First-principles data

ωB97X-D3(BJ) run on gas-phase reaction HfCp2Cl2 + Si(O)(OSiH3)2 → Hf(OSiCl(OSiH3)2)Cp2Cl, second reactant: a molecular model of a silanone, which is an Si=O; surface modeled: silica finished: Hirshfeld charge of the hafnium atom in the product = 0.59 e, Hirshfeld (stockholder) charge on the silicon atom at the site of reaction in the product = 0.52 e
ωB97X-D3(BJ) run on gas-phase reaction HfCl4 + SiH3OSiOSiH3 → Hf(SiCl(OSiH3)2)Cl3, second reactant: a molecular model of a twofold Si, which is a silylene; surface modeled: silica finished: Hirshfeld charge of the hafnium atom in the product = 0.60 e, Hirshfeld (stockholder) charge on the silicon atom at the site of reaction in the product = 0.33 e
ωB97X-D3(BJ) run on gas-phase reaction Hf(CH3)2Cp2 + cyclo[CH2SiH2CH2SiH2] → Hf(CH2SiH2CH2SiH2CH3)(CH3)Cp2, second reactant: a molecular model of a carbosilane ring of two Si; surface modeled: a low-k organosilicate finished: Hirshfeld charge of the hafnium atom in the product = 0.54 e, Hirshfeld (stockholder) charge on the silicon atom at the site of reaction in the product = 0.33 e
ωB97X-D3(BJ) run on the gas-phase reaction Hf(CH3)2Cp2 + Si(O)(OSiH3)2 → Hf(OSi(OSiH3)2(cyclo[CHCHCHCHCH]))(CH3)2Cp, second reactant: a molecular model of a silanone, which is an Si=O; surface modeled: silica finished: Hirshfeld charge of the hafnium atom in the product = 0.68 e, Hirshfeld (stockholder) charge on the silicon atom at the site of reaction in the product = 0.55 e